Task: estimate the r²SCAN result for cadmium on the gallium site in AlGaSc (P-6m2) (1 in 12) (remark: doubtful).
Answer: density of states within about 0.4 eV of the Fermi level 0.351 states/eV per atom

Q: What does r²SCAN give for Ti2AgAl3 (P3m1)?
A: The theoretical band gap is 0.0 eV.

Q: What does GGA-PBEsol give for a Ga2HgPo4(101) slab (I-42m) (5.5 Å film)?
A: The ionization energy is 4.9 eV.

Q: What does r2SCAN+SOC give for InZnAsSe (R3m)?
A: The mean electron effective mass is 0.06 m_e.